Computed values

When Mg_Si in zircon (ZrSiO₄) is calculated with r2SCAN with HSE06 band edges + a polaron self-interaction correction (remark: such peaks were too low in GaN), the emission peak if radiative (electron capture at charge -1) is 3.46 eV.